First-principles data

1. HfPdAgZn in F-43m, no. 216: r²SCAN ε2^inter(0.5 eV) 84, ε2^inter(0.75 eV) 59, ε2^inter(1 eV) 32, ε2^inter(1.25 eV) 19, ε2^inter(1.5 eV) 13, ε2^inter(2 eV) 6.4
2. Bi2Cu2O2TeSe in P4mm, no. 99: r²SCAN n(Se 4p) per atom summed over filled states 4.9, barycentre of the filled part of the Se 4p band referenced to the valence band edge Ev -3.68 eV